When the La_Ba defect in orthorhombic Ba2Y(CO3)2F3 (space group Pbcn) (at the allowed chemical potentials that minimize its formation energy) is calculated with r²SCAN with HSE06 band edges, the midgap formation energy is 0.78 eV.

When tetragonal CuAlOTe (space group P4/nmm) is calculated with r2SCAN, the nearest-neighbour bond length d(Al–O) is 1.95 Å, the closest Cu–Cu contact distance is 2.54 Å and the nearest-neighbour bond length d(Cu–Te) is 2.61 Å.